Simulation summary

According to transition-state theory on HSE06-D3(BJ)//r²SCAN+rVV10, GeCl4 adsorbed on amorphous Si3N4 with 4.3 NH2 and 4.3 NH per nm² (1.16 nm² cell) (remark: not checked against measurements; includes a surface proton's move; one patch of a glass that a learned potential made; the slab has a lower form) has an activation energy of non-dissociative desorption at 250 °C (Arrhenius) of 1.20 eV, a base-10 logarithm of the rate constant for desorption of the intact molecule in s⁻¹ at 150 °C of 2.6, a base-10 logarithm of the rate constant for desorption of the intact molecule in s⁻¹ at 250 °C of 5.4, a base-10 logarithm of the rate constant for desorption of the intact molecule in s⁻¹ at 350 °C of 7.2 and a base-10 logarithm of the rate constant for desorption of the intact molecule in s⁻¹ at 450 °C of 8.5.
According to transition-state theory on r²SCAN+rVV10, bis(cyclopentadienyl)cobalt adsorbed on a full inhibitor layer of (dimethylamino)trimethylsilane (bound by SiMe3(NMe2) + H* → SiC3H9* + C2H7N; 2.8 per nm²), less one molecule per cell, on amorphous SiO2 with 4.1 OH per 100 Å² of surface (1.45 nm² periodic slab model) (remark: not checked against measurements; one patch of a glass that a learned potential made; the slab has a lower form; with estimated vibrations) has an activation energy of non-dissociative desorption at 250 °C (Arrhenius) of 0.61 eV, a lg(A/s⁻¹) for desorption of the undissociated molecule, T = 250 °C of 16.2, a base-10 logarithm of the rate constant for desorption of the intact molecule in s⁻¹ at 150 °C of 8.9, a base-10 logarithm of the rate constant for desorption of the intact molecule in s⁻¹ at 250 °C of 10.3 and a base-10 logarithm of the rate constant for desorption of the intact molecule in s⁻¹ at 350 °C of 11.2.
At the transition-state theory on optB88-vdW//r²SCAN+rVV10 level, Mo(C6H6)2 adsorbed on a full inhibitor layer of acetylacetone (enol) (bound by Hacac → C5H7O2* + ½ H2; 2.7 per nm²) on clean W(110) surface (1.48 nm² periodic slab model) (remark: not checked against measurements; a structure isn't fully relaxed; with estimated vibrations) shows an activation energy of non-dissociative desorption at 250 °C (Arrhenius) of 0.65 eV, a base-10 logarithm of the rate constant for desorption of the intact molecule in s⁻¹ at 150 °C of 8.7, a base-10 logarithm of the rate constant for desorption of the intact molecule in s⁻¹ at 250 °C of 10.2 and a base-10 logarithm of the rate constant for desorption of the intact molecule in s⁻¹ at 350 °C of 11.2.
According to transition-state theory on optB88-vdW//r²SCAN+rVV10, TiCl4 adsorbed on a full inhibitor layer of acetic acid (bound by AcOH → C2H3O2* + ½ H2; 7.6 per nm²), less one molecule per cell, on bare Ru(0001) (1.57 nm² cell) (remark: not checked against measurements; with estimated vibrations) has an activation energy of non-dissociative desorption at 250 °C (Arrhenius) of 0.62 eV, a base-10 logarithm of the rate constant for desorption of the intact molecule in s⁻¹ at 150 °C of 8.7, a base-10 logarithm of the rate constant for desorption of the intact molecule in s⁻¹ at 250 °C of 10.2 and a base-10 logarithm of the rate constant for desorption of the intact molecule in s⁻¹ at 350 °C of 11.1.
At the transition-state theory on r²SCAN+rVV10 level, HfCl4 adsorbed on Al2O3 (amorphous, 7.2 surface F per nm²) (1.11 nm² periodic slab model) (remark: not checked against measurements; includes a rearrangement of the surface; one patch of a glass that a learned potential made; the slab has a lower form) shows an activation energy of non-dissociative desorption at 250 °C (Arrhenius) of 1.47 eV, a lg(A/s⁻¹) for desorption of the undissociated molecule, T = 250 °C of 17.9, a base-10 logarithm of the rate constant for desorption of the intact molecule in s⁻¹ at 150 °C of 0.3, a base-10 logarithm of the rate constant for desorption of the intact molecule in s⁻¹ at 250 °C of 3.7, a base-10 logarithm of the rate constant for desorption of the intact molecule in s⁻¹ at 350 °C of 6.0 and a base-10 logarithm of the rate constant for desorption of the intact molecule in s⁻¹ at 450 °C of 7.6.